First-principles data

| Compound | System | Theory | Remark | log10 of the net turnover frequency in s⁻¹ at 150 °C, neglecting competing reactions | log10 of the net turnover frequency in s⁻¹ at 250 °C, neglecting competing reactions | log10 of the net turnover frequency in s⁻¹ at 350 °C, neglecting competing reactions |
|---|---|---|---|---|---|---|
| OH-terminated amorphous HfO2 (6.7 OH nm⁻²) | reaction O-H* + HfCl4 → O-HfCl3* + HCl at a full inhibitor layer of 1-hexyne (bound by BuCCH + OH* → C6H9* + H2O; 5.0 per nm²), less one molecule per cell,, supercell area 1.19 nm², p_gas = 10 Pa | transition-state theory on ωB97M-V//r²SCAN+rVV10 | not checked against measurements; from a constrained structure, not a true saddle; one patch of a glass that a learned potential made; the separated products may be too high; the true top may be higher; with estimated vibrations | 4.1 | 3.8 | 3.2 |